Computed values

crystal; space group; system; method; remark; result
monoclinic zirconium dioxide; P2_1/c; Sc-Cl pair (Sc_Zr–Cl_O), charge -1, spin 1/2, on the O site with 3 Zr at a mean 2.09 Å, about C1 symmetry, nucleus: Zr with 7 O at 2.05 to 2.30 Å, 3.29 Å from the atom with the most spin; r2SCAN on HSE06 geometries; -; integrated spin magnetization in the atom's Voronoi volume 0.028 electrons
reaction Ti(N(CH3)2)2Cl2* → Ti(N(CH3)2)Cl2* + N(CH3)2* on Al-terminated Al3Ti(110) precovered with 7.1 CH3 per nm²; -; periodic surface cell of 1.4 square nanometres; harmonic transition-state theory on rev-vdW-DF2; "this method missed its lab check on clean surfaces' barriers; an adsorbed state may be short-lived; the layer has a lower arrangement that the search missed; the layer rearranges into a higher form than its reference, and a lower one may exist; the search may have missed a lower arrangement of the layer; the layer is metastable; only an estimate, as no saddle converged; may be too fast, as any rise to the separated fragments isn't counted"; "log10(k_f/s⁻¹) at 200 °C -23.1; log10(k_f/s⁻¹) at 300 °C -17.4; log10(k_f/s⁻¹) at 400 °C -13.4"
gas-phase reaction AlMeCl2(AsH3) → AlMeCl2 + AsH3; -; -; a collision-limit estimate on ωB97M(2)//PBE0-D3(BJ); not checked against measurements; upper limit of log10 k∞ (k∞ in s⁻¹) at 200 °C 12.4
Ru(acac)2(CO)2(ads) → Ru(acac)2(CO)(ads) + CO(ads) on O-precovered Ru(0001) (5.0 O/nm²); -; 1.59 nm² cell, acac: acetylacetonate; harmonic transition-state theory on optB88-vdW//rev-vdW-DF2; "the same calculation in rev-vdW-DF2 missed its lab check on clean surfaces' barriers; any barrier to entering the layer is left out; may be too fast, as any rise to the separated fragments isn't counted"; log10 of the reactive sticking coefficient at 300 °C, neglecting site blocking by the layer 0.0
tungsten disulfide (WS2); -; PKA on the W sublattice, 2H polytype, 6-fold S-coordinated, 150-atom supercell at 0 K, r2SCAN+rVV10 lattice constants, recoil along [1 -0.71 -0.29 -0.73], 24° from the nearest bond direction, impact parameter 1.0 Å to the S atom 2.2 Å ahead, single trajectory at a 18.8 eV recoil; r2SCAN molecular dynamics; -; "PKA kinetic energy at t = 93.7 fs 2.05 eV; PKA kinetic energy at t = 143.96 fs 0.84 eV; PKA kinetic energy at t = 209.13 fs 0.77 eV; PKA kinetic energy at t = 313.54 fs 0.23 eV; PKA kinetic energy at t = 471.11 fs 0.46 eV; PKA kinetic energy at t = 704.22 fs 0.08 eV"
pre-reaction complex of the gas-phase protolysis GaF3 + CH3CH2OH → Ga(CH3CH2O)F2 + HF; -; singlet state; r2SCAN-D4//ωB97X-D3(BJ); not checked against measurements; 298 K enthalpy referenced to the isolated reactants -132.0 kJ/mol
reaction of NH2O⁻(aq) with the low-k SiOCH model cluster Si(OSiH3)(OH)2-CH3 that cleaves the Si–C bond; -; plus 3 explicit H2O, etchant conc. 1 M, proceeding directly with no adduct on a path other than the lowest found; r2SCAN-D4/SMD//B3LYP-D4; this method missed its lab check; ΔG‡(25 °C, largest rise from reactants or any earlier minimum) 143.6 kJ/mol
HZO (HfZrO4); Pc; La-Ga pair (La_Zr–Ga_Hf), polar orthorhombic phase, Hf and Zr in alternate (001) planes, charge -1, spin 1/2, about C1 symmetry, nucleus: Zr with 7 O at 2.05 to 2.30 Å, 2.15 Å from the atom with the most spin; PBEsol on HSE06 geometries; "this charge is never the stable one; the isotropic part lacks core polarization"; b(⁹¹Zr) (axial hf coupling, A∥ = a + 2b) -0.40 MHz